Calculated properties

- amorphous In-Ga-Zn oxide (In:Ga:Zn = 1:4:1), Ga atom (bonded to 4 O at 1.82 to 1.88 Å) (the lower in coupling of 2 such), defect-free, quenched sample 7: LAK on r2SCAN geometries (remark: such values missed their lab check; a learned potential made the glass; the sign means little, as η is near 1) nuclear quadrupole coupling constant C_Q of ⁷¹Ga 14.5 MHz